Compound, Symmetry, System, Method, Remark, Isotropic ²⁵Mg hyperfine coupling a [MHz], Axial ²⁵Mg hyperfine coupling b (A∥ = a + 2b) [MHz]
MgO, Fm-3m, "Ti-N pair (Ti_Mg–N_O), charge 0, spin 1/2, about C4v symmetry, nucleus: Mg with 5 O at 2.09 to 2.14 Å and 1 N at 2.12 Å, 2.91 Å from the atom with the most spin, mean of 4 alike", hybrid DFT (HSE06), the isotropic part lacks core polarization, 0.37, -0.18